When the (211) surface of HfZr2N4 [I-42d] is calculated with r2SCAN, the surface energy σ is 2.1 J m⁻². We ran r²SCAN+rVV10 on the Ga₅As₃S₃ (010) surface [Pna2₁] and found that its surface energy σ is 0.6 J m⁻². We ran r²SCAN+U on the (101) surface of wulfenite (PbMoO4) [I41/a] and found that its surface energy σ is 0.3 J m⁻². When the Sr₃SnSeS₃ (110) surface [Pm3̄m] is calculated with r2SCAN, the surface energy σ is 0.5 J m⁻². When the Pt₅Cu₂Si (201) surface [Pbam] is calculated with r2SCAN, the surface energy σ is 1.6 J m⁻². When the (210) surface of AuAl [Pnma] is calculated with r2SCAN, the surface energy σ is 1.1 J m⁻². When the (10-14) surface of Sr4Zr2GeSiO12 [R-3] is calculated with r2SCAN, the surface energy σ is 1.3 J m⁻². We ran r2SCAN on the CaGa₂O₄ (311) surface [Fd3̄m] and found that its surface energy σ is 0.9 J m⁻².